Simulation summary

SevenNet-0 (machine-learned potential) predicts that the (010) surface of Ti3CrN4 [C2/m] (7.4 Å film) has an E_surf of 2.17 J/m2. PBEsol gives a (0 1 0)-oriented h-TiAl2 surface (18.2 Å film) (remark: doubtful: it includes the strain energy of another functional's geometry) an E_surf of 1.76 J/m2. r²SCAN+D3(BJ) predicts that a (1 0 0)-oriented α-copper(II) metavanadate surface [P-1] (6.7 Å film) (remark: doubtful: it includes the strain energy of another functional's geometry) has an E_surf of 0.75 J/m2. LDA predicts that a (0 1 0)-oriented β-gallium sesquiselenide surface (17.5 Å film) (remark: doubtful: it includes the strain energy of another functional's geometry) has an E_surf of 0.51 J/m2. PBE+D3(BJ) gives a (1 0 0) slab of NaAlGe (sodium aluminum germanide) [P4/nmm] (10.5 Å film) (remark: doubtful: it includes the strain energy of another functional's geometry) an E_surf of 0.79 J/m2. rev-vdW-DF2 gives a (10-10)-oriented intermetallic Ag3In surface [P-3m1] (10.4 Å film) (remark: doubtful: it includes the strain energy of another functional's geometry) an E_surf of 0.62 J/m2. PET-OMAD-S (machine-learned potential) gives a (11-20)-oriented ordered CaSe0.5Te0.5 surface [R-3m] (8.7 Å film) an E_surf of 0.69 J/m2. optB86b-vdW predicts that a (0 1 0) slab of TiPtSi2 (titanium platinum silicide) [Pmc21] (6.6 Å film) (remark: doubtful: it includes the strain energy of another functional's geometry) has an E_surf of 1.83 J/m2. AM05 gives a (0 1 0) slab of ZrPtSi (zirconium platinum silicide) [Pnma] (3.9 Å film) (remark: doubtful: it includes the strain energy of another functional's geometry) an E_surf of 2.47 J/m2. r²SCAN predicts that a (0 1 0) slab of MgCdZn2O4 (magnesium cadmium zinc oxide) [Amm2] (4.0 Å film) has an E_surf of 2.85 J/m2. PBE predicts that the (100) surface of Pt2NiTe3 [C2/m] (8.3 Å film) (remark: doubtful: it includes the strain energy of another functional's geometry) has an E_surf of 0.47 J/m2. PET-MAD-S 1.6 (machine-learned potential) gives the (010) surface of PtPdGe2 [Pmn21] (5.7 Å film) an E_surf of 1.38 J/m2. MACE-MPA-0 (machine-learned potential) predicts that a (1 0 0)-oriented theta-aluminum(III) oxide surface (5.8 Å film) has an E_surf of 0.58 J/m2. As measured, Al2O3 (phase not stated) has a mean surface energy of 0.9 J/m². r²SCAN gives a (1 1 0) slab of NbW2CrP2 (niobium tungsten chromium phosphide) [P4mm] (6.8 Å film) (remark: doubtful) an E_surf of 1.72 J/m2. r²SCAN gives a (1 1 0)-oriented intermetallic Al2CoCu surface [P4/mmm] (6.0 Å film) (remark: doubtful: it includes the strain energy of another functional's geometry) an E_surf of 1.80 J/m2. r²SCAN predicts that a (11-20)-oriented ordered PbS0.8Se0.2 surface [R-3m] (8.4 Å film) (remark: doubtful: it includes the strain energy of another functional's geometry) has an E_surf of 0.32 J/m2. PBE predicts that a (11-20)-oriented CuPt-ordered In0.5Ga0.5As surface (6.2 Å film) (remark: doubtful: it includes the strain energy of another functional's geometry) has an E_surf of 0.48 J/m2. PBE predicts that the (11-20) surface of RuCuAl4 [R-3m] (4.1 Å film) (remark: doubtful: it includes the strain energy of another functional's geometry) has an E_surf of 1.38 J/m2. PBEsol gives a (1 0 0)-oriented intermetallic RhAuPb4 surface [I422] (13.9 Å film) an E_surf of 0.53 J/m2. r²SCAN gives the (11-20) surface of wurtzite GaAs [P63mc] (12.0 Å film) an E_surf of 0.63 J/m2. In the lab, GaAs (zinc-blende, F-43m) shows a surface energy of 0.86 J/m² ((110) face). LDA predicts that a (1 0 0)-oriented rutile titanium(IV) oxide surface (11.5 Å film) has an E_surf of 1.20 J/m2. Measurements on TiO2 (rutile, P42/mnm) find a mean surface energy of 2.2 J/m² (anhydrous surface). SevenNet-l3i5 (machine-learned potential) gives a (1 0 1) slab of CoNiSi4 (cobalt nickel silicide) [P4/mmm] (9.2 Å film) an E_surf of 1.18 J/m2. PBE gives a (0 0 1)-oriented intermetallic WMo2 surface [I4/mmm] (4.7 Å film) (remark: doubtful: it includes the strain energy of another functional's geometry) an E_surf of 3.36 J/m2. PET-OMat-S (machine-learned potential) predicts that a (1 0 0) slab of FeNiSi2 (iron nickel silicide) [P21] (13.4 Å film) has an E_surf of 1.56 J/m2. LDA predicts that a (10-10)-oriented Zr2CN surface [R-3m] (5.7 Å film) (remark: doubtful: it includes the strain energy of another functional's geometry) has an E_surf of 3.55 J/m2. PBEsol gives a (1 1 0)-oriented face-centered cubic gold surface (13.0 Å film) an E_surf of 1.22 J/m2. In the lab, Au (fcc, Fm-3m) shows a mean surface energy of 1.4 J/m². PET-OMat-S (machine-learned potential) predicts that a (0001)-oriented intermetallic Li2MgPb surface [P63/mmc] (13.0 Å film) has an E_surf of 0.28 J/m2. PET-OMat-S (machine-learned potential) gives a (0 1 0) slab of Sc2AlN3 (scandium aluminum nitride) [C2/c] (9.3 Å film) an E_surf of 2.35 J/m2. PBEsol predicts that a (11-20)-oriented ordered Ta0.5Nb0.5N surface [P-6m2] (7.4 Å film) has an E_surf of 2.92 J/m2. rev-vdW-DF2 gives a (0 1 0) slab of TaNb2N3 (tantalum niobium nitride) [Amm2] (5.9 Å film) (remark: doubtful: it includes the strain energy of another functional's geometry) an E_surf of 3.33 J/m2. revPBE+D3(BJ) predicts that a (11-20)-oriented AlBAs2 surface [R3m] (9.3 Å film) (remark: doubtful: it includes the strain energy of another functional's geometry) has an E_surf of 0.96 J/m2. PBE predicts that a (1 0 0) slab of AgCuS (copper silver sulfide) [Cmcm] (5.8 Å film) has an E_surf of 0.33 J/m2.